{"compound": "tetragonal Sn(110) deposited on hexagonal Ru(10-10), coincidence cell 3", "method": "r2SCAN+rVV10", "work of separation [J/m²]": 3.42, "shortest distance across [Å]": 2.61, "contact potential [eV]": -0.352}
{"compound": "bcc Na(110) deposited on CsCl-type HoHg(110)", "method": "r2SCAN+rVV10", "work of separation [J/m²]": 0.953, "shortest distance across [Å]": 3.21, "contact potential [eV]": -0.896}